{"formula": "Sc4Ni3PtSb4", "sg": "P-43m", "xc": "r²SCAN50", "theoretical band gap [eV]": 1.25}
{"formula": "ordered Sn₀.₅Ge₃.₅C", "sg": "#119", "xc": "GFN1-xTB (tight binding)", "remark": "without LO-TO splitting", "highest Γ-point phonon frequency [1/cm]": 435}
{"formula": "Ca₂MgTeO₆", "sg": "#12", "xc": "OFR2", "V/N [Å³/atom]": 11.7}
{"formula": "NbTi2Ru", "sg": "P4/mmm", "xc": "WC", "DOS within ~0.2 eV of EF [states/eV per atom]": 0.891, "mean magnitude of the group velocity on the Fermi surface [10⁵ m/s]": 3.847}